First-principles data

| crystal | space group | system | theory | remark | result |
|---|---|---|---|---|---|
| monoclinic chromic chloride | - | T/K = 600 | r²SCAN+U+rVV10 | - | median free path ℓ of the phonons that carry heat 15 nm; median group velocity of heat-carrying phonons 2.7 km/s; median τ$_{ph}$ (heat carriers) 4.7 ps |
| Ba$_2$Ca$_2$Bi$_2$Se (barium calcium bismuth selenide) | I4/mmm | holes | r²SCAN + SOC | The undoped crystal's own electrons and holes change the coefficient by 10 μV/K or more up to 10¹⁸ per cm³ at 600 K and up to 10¹⁹ at 900 K, and the second set's often at heavier doping and lower temperature too. Those values hang on the gap, and on giving electrons and holes the same relaxation time. r2SCAN usually makes a gap too narrow. HSE06 gives these bands a gap of 0.45 eV | thermopower at 600 K for a doping level of 1e+18 cm⁻³ 214 μV/K; thermopower at 600 K for a doping level of 1e+19 cm⁻³ 303 μV/K; thermopower at 600 K for a doping level of 1e+20 cm⁻³ 136 μV/K; thermopower at 600 K for a doping level of 1e+21 cm⁻³ 30 μV/K |
| orthorhombic BIBO | - | holes | HSE06 + SOC | - | thermopower at 300 K for a doping level of 1e+18 cm⁻³ 686 μV/K; thermopower at 300 K for a doping level of 1e+19 cm⁻³ 488 μV/K; thermopower at 300 K for a doping level of 1e+20 cm⁻³ 292 μV/K; thermopower at 300 K for a doping level of 1e+21 cm⁻³ 116 μV/K |
| Sc$_3$In$_3$HfSe$_8$ (scandium indium hafnium selenide) | R$\bar{3}$m | - | r²SCAN+rVV10 | may be too low, without LO-TO splitting | phonon cut-off frequency ν$_{max}$ 291 cm-1 |